{"compound": "ZrSi2C3", "space_group": "Imm2", "method": "HSE06", "longest distance from Zr to its first shell of neighbours [Å]": 2.217}
{"compound": "GeSe2", "space_group": "C222, orthorhombic", "method": "optB88-vdW", "density of states within about 0.2 eV of the Fermi level [states/eV per atom]": 0.211, "mean Fermi velocity [10⁵ m/s]": 2.236}
{"compound": "magnesium cadmium mercury sulfide (MgCdHg2S4)", "space_group": "Pm, monoclinic", "method": "optB88-vdW", "calculated band gap [eV]": 0.62}
{"compound": "Nb6PdGa", "space_group": "Pm-3", "method": "PET-OMat-S (machine-learned potential)", "volume [Å³/atom]": 17.6}
{"compound": "TaRhPtPd", "space_group": "I-4m2", "method": "HSE06", "density of states within about 0.2 eV of the Fermi level [states/eV per atom]": 0.395, "mean Fermi velocity [10⁵ m/s]": 5.687}
{"compound": "WMoRuPt intermetallic", "space_group": "Pmmm, orthorhombic", "system": "in the unit cell of NbMoRuPt", "method": "r2SCAN", "mean distance to the nearest neighbour [Å]": 2.779, "mean distance from the W site to its 12 nearest neighbours [Å]": 2.789}
{"compound": "hafnium zirconium titanium nitride (Hf2ZrTi3N6)", "space_group": "C2/m, monoclinic", "method": "r2SCAN+SOC", "calculated band gap [eV]": 0.00}
{"compound": "Fr4ZnAs2", "space_group": "R-3m", "system": "on the lattice of Fr4ZnP2", "method": "HSE06", "calculated band gap [eV]": 0.85}
{"compound": "bismuth molybdenum nitride (BiMoN3)", "space_group": "Pmc2_1, orthorhombic", "method": "PET-OMat-S+D3(BJ) (machine-learned potential)", "shear modulus (Hill average) [GPa]": 39.96, "Young's modulus (Hill average) [GPa]": 103.5, "Poisson's ratio (Hill average)": 0.296, "longitudinal speed of sound in a polycrystal [km/s]": 4.070, "transverse speed of sound in a polycrystal [km/s]": 2.192, "elastic Debye temperature [K]": 303.4}
{"compound": "Rb2HfCl4Br2", "space_group": "I4/m, tetragonal", "method": "PET-OMat-S+D3(BJ) (machine-learned potential)", "bulk modulus [GPa]": 13}
{"compound": "LiScTe2", "space_group": "P3m1", "method": "HSE06", "formation energy [eV/atom]": -1.37}
{"compound": "hafnium sulfide (HfS2)", "space_group": "R-3m, rhombohedral", "method": "r2SCAN+D3(BJ)", "volume [Å³/atom]": 22.7}